[r2SCAN+rVV10] hydroxylated (101) face of α-cristobalite (SiO2) bearing 4.9 Q³ silanols per nm², etch step (*O)3Ti(OH) + HF(g) → (*O)3TiF + H2O(g) (HF replacing OH; Ti in place of the reacting Si atom), 1.63 nm² cell: highest occupied level of the slab (before the step, relative to vacuum) = -8.31 eV, lowest unoccupied level of the slab (before the step, relative to vacuum) = -3.31 eV, highest occupied level of the slab (after the step, with any gaseous product gone, relative to vacuum) = -8.25 eV, lowest unoccupied level of the slab (after the step, with any gaseous product gone, relative to vacuum) = -3.29 eV
[r2SCAN+rVV10] (2×1)-reconstructed Si(001) slab with the remaining surface sites capped by Cl atoms, reaction GeH2(g) → GeH2* (addition to dangling bonds; the Ge atom bridges the two sites) at the two atoms of one dimer (bare Si and bare Si), 2.36 nm² cell (remark: its k-points omit Γ, so the gap may be too wide): highest occupied level of the slab (before the step, relative to vacuum) = -6.07 eV, lowest unoccupied level of the slab (before the step, relative to vacuum) = -4.90 eV